According to r²SCAN+rVV10, V substituting for Ti (site 3 of 3) in PbTi3O7 (P21/m) (1 in 12) has a substitution energy of 2.16 eV. At the r²SCAN+D3(BJ) level, W substituting for Ag in AgNCO (P21/m) (1 in 8) (remark: doubtful) shows a substitution energy of 3.98 eV. At the PET-OMat-S (machine-learned potential) level, Sb substituting for Pd (site 2 of 2) in TiAl3-type Pd3In (I4/mmm) (1 in 24) shows a substitution energy of 0.44 eV. At the PET-OMat-S+D3(BJ) (machine-learned potential) level, Zn-site Al (site 4 of 4) in Hg2Zn4STe5 (P1) (on 1 of 12 sublattice sites) shows a substitution energy of 0.01 eV. According to LDA, Te-site Ag (6-fold site) in Te4O9 (R-3) (on 1 of 8 sublattice sites) (remark: doubtful: it includes the strain energy of another functional's geometry) has a substitution energy of 6.91 eV. At the MACE-MPA-0 (machine-learned potential) level, As at a substitutional site in hcp Fe (on 1 of 36 sublattice sites) shows a substitution energy of 0.31 eV. According to PET-OMat-S (machine-learned potential), Ga-site Zn (next to 3 As and 1 P) in Ga3Al3PAs5 (Pmm2) (on 1 of 6 sublattice sites) has a substitution energy of 0.59 eV. According to PET-MAD-S 1.6 (machine-learned potential), Y-site Mo in tetragonal YC2 (I4/mmm) (on 1 of 16 sublattice sites) has a substitution energy of 4.01 eV. According to rev-vdW-DF2, Al-site Sn (site 2 of 5) in In2Al5As7 (Cm) (on 1 of 15 sublattice sites) (remark: doubtful: it includes the strain energy of another functional's geometry) has a substitution energy of 1.65 eV. At the r²SCAN+D3(BJ) level, Se-site Bi in Ta2CrS5Se (Cm) (on 1 of 4 sublattice sites) shows a substitution energy of 1.81 eV. At the r²SCAN level, Hg-site Cd (site 2 of 5) in Hg5ZnS6 (P3m1) (on 1 of 20 sublattice sites) shows a substitution energy of -1.19 eV. At the HSE level, Zr-site Ti (next to 3 Ir and 4 P) in Zr2IrP (P-1) (on 1 of 16 sublattice sites) shows a substitution energy of 0.63 eV. At the PET-MAD-S 1.6 (machine-learned potential) level, N substituting for Ge (site 2 of 5) in Ge5Si (P21) (1 in 20) shows a substitution energy of 1.30 eV. At the r²SCAN+D3(BJ) level, S-site P in 2H-TaS2 (on 1 of 16 sublattice sites) (remark: doubtful: the cells may differ in a second way, such as a distortion that only some of them made, so their differences needn't come from the stated change) shows a substitution energy of 2.09 eV. At the LDA level, Si-site Ga in Sr2AgGeSi2 (Fmmm) (on 1 of 8 sublattice sites) (remark: doubtful: it includes the strain energy of another functional's geometry) shows a substitution energy of 0.14 eV. According to HSE, P substituting for Zn in Cu2ZnSnS4 (I-4) (1 in 4) has a substitution energy of 4.20 eV. According to HSE, Ni substituting for Al (5-fold site) in Ca2MgZn4Al3 (C222) (1 in 9) (remark: doubtful: it includes the strain energy of another functional's geometry) has a substitution energy of 0.54 eV. At the PET-OMat-S (machine-learned potential) level, Mn substituting for Hf (site 2 of 2) in Hf3TaRu4 (P4/mmm) (1 in 12) shows a substitution energy of 1.17 eV. According to SevenNet-l3i5 (machine-learned potential), I substituting for Te in Zr6RuTe2 (P31m) (1 in 6) has a substitution energy of 1.28 eV. According to r²SCAN+D3(BJ)-ATM, Na-site Hg in KNa2VO4 (I-42m) (on 1 of 8 sublattice sites) has a substitution energy of 3.87 eV. According to GGA-PBEsol, Pt substituting for Co (next to 4 Co, 4 Ru and 4 Ta) in Ta2Ru3Co3 (P-4m2) (1 in 12) has a substitution energy of -0.88 eV. According to r²SCAN+D3(BJ), S-site Te (site 2 of 3) in Ta2PdS6 (C2/m) (on 1 of 18 sublattice sites) has a substitution energy of 1.24 eV. According to SevenNet-l3i5 (machine-learned potential), Ti substituting for Ta in TaB (Cmcm) (1 in 14) has a substitution energy of -0.34 eV. At the r²SCAN level, Sn-site In in Ca6Sn2NS (Fm-3m) (on 1 of 8 sublattice sites) (remark: doubtful) shows a substitution energy of 0.99 eV. According to PET-OMat-S (machine-learned potential), Li substituting for Mg in Mg4LaZn8 (C2/m) (1 in 8) has a substitution energy of -0.17 eV. At the HSE level, Cd-site Ga in KCdCl3 (Imma) (on 1 of 6 sublattice sites) shows a substitution energy of 1.39 eV. According to LDA, Nb-site As in fergusonite YNbO4 (C2/c) (on 1 of 4 sublattice sites) (remark: doubtful: it includes the strain energy of another functional's geometry) has a substitution energy of 5.49 eV. According to r²SCAN+SOC, S-site Se (site 2 of 8) in ordered Hf0.8Zr0.2S1.6Te0.4 (P3m1) (on 1 of 24 sublattice sites) (remark: doubtful: it includes the strain energy of another functional's geometry) has a substitution energy of 0.38 eV. At the r²SCAN level, O-site Cl (site 3 of 4) in ordered Sn0.25Ge0.75O2 (P2/m) (on 1 of 32 sublattice sites) shows a substitution energy of 4.94 eV. According to HSE, Te-site I in ZrInTe (P4/nmm) (on 1 of 8 sublattice sites) has a substitution energy of 0.55 eV. At the HSE level, Sn-site vanadium in Sr2SnO4 (P42/ncm) (on 1 of 4 sublattice sites) shows a substitution energy of -2.99 eV. According to MACE-MPA-0 (machine-learned potential), Ta substituting for Nb in NbWMoS6 (P3m1) (1 in 4) (remark: doubtful: it includes the strain energy of another functional's geometry) has a substitution energy of -0.18 eV.